Task: estimate the DFT-PBEsol result for monoclinic La₃Y₂ScO₆ (space group C2/m, monoclinic).
Answer: calculated band gap 0.00 eV

Q: What does MS0 give for tetragonal KNa₂VO₄ (space group I4̄2m, tetragonal)?
A: The calculated band gap is 4.53 eV.

Task: estimate the DFT-PBEsol result for tetragonal Mg₄Pt₅Cu (space group P4/mmm, tetragonal).
Answer: volume 14.9 Å³/atom

Task: estimate the DFT (LDA) result for neutral antisite Ag on the Cu sublattice (Ag_Cu) in tetragonal LaAgCuGe₂ (space group I4̄m2, tetragonal) (25 atoms per supercell).
Answer: density of states within about 0.4 eV of the Fermi level 0.267 states/eV per atom

Q: What does r²SCAN+rVV10 give for a neutral Ta vacancy defect (Vac_Ta) (next to 3 Al, 12 Mn and 1 Ta) in trigonal Ta₂CrMn₈Al (space group P3m1, trigonal) (36 atoms per supercell) (remark: doubtful)?
A: The density of states within about 0.4 eV of the Fermi level is 0.895 states/eV per atom, the spin polarisation near the Fermi level is 5.71 %, the net spin moment of the cell is 17.67 μB and the largest spin moment on one atom is 2.757 μB.

Q: What does DFT-r2SCAN give for a slab model of the (100) surface of Au₈Ag₃ (film thickness ~13 Å, {510}-oriented with respect to the parent cubic axes)?
A: The calculated band gap is 0.00 eV.

Q: What does revTPSS give for trigonal Ag₅Pb₂O₆ (space group P3̄1m, trigonal)?
A: The density of states within about 0.4 eV of the Fermi level is 0.109 states/eV per atom.

Q: What does DFT-PBEsol give for a neutral Ta vacancy in TaNbN2 (space group P-3m1) (36-atom cell, from the pure elements)?
A: The defect formation energy is 2.97 eV.

Q: What does HISS give for Au substituting for Rh in IrRh2Pt (space group P4/mmm) (1 in 16)?
A: The density of states within about 0.4 eV of the Fermi level is 0.757 states/eV per atom.

Task: estimate the OFR2 result for a (110) film of NbPdZn2 (about 8 Å thick (on the ordered crystal's own axes)).
Answer: work function 4.35 eV

Q: What does DFT-HSE06 give for neutral antisite Hf on the Ir sublattice (Hf_Ir) in cubic HfZrMoIr (space group F4̄3m, cubic) (32 atoms per supercell)?
A: The density of states within about 0.4 eV of the Fermi level is 0.457 states/eV per atom.

Q: What does DFT-HSE06 give for tetragonal Ti₄RuAg (space group P4/mmm, tetragonal) (remark: doubtful: it includes the strain energy of another functional's geometry)?
A: The energy of formation is -0.34 eV/atom.

Q: What does DFT-HSE06 give for the rhombohedral Be₂Zn₃Se₅ (112̄0) surface (space group R3m, rhombohedral) (5.8 Å thin film)?
A: The electron affinity is 3.55 eV.

Q: What does DFT-PBEsol give for a slab model of the (101̄0) surface of PbSnS₂ (film thickness ~8 Å, {211}-oriented with respect to the parent cubic axes)?
A: The lattice constant a is 4.112 Å, the lattice constant b is 20.18 Å, the mean distance to the nearest neighbour is 2.657 Å and the height between the outermost atoms is 6.767 Å.

Q: What does DFT-HSE06 give for the triclinic RbICl (100) surface (space group P1̄, triclinic) (9.1 Å thin film)?
A: The calculated smallest direct gap is 2.968 eV.

Task: estimate the rMS-RPBEl result for Nb replacing Mo (Nb_Mo) (site 2 of 4) in tetragonal Ta₂Mo₃ (space group P4/mmm, tetragonal) (16.7% Nb-doped).
Answer: density of states within about 0.4 eV of the Fermi level 0.748 states/eV per atom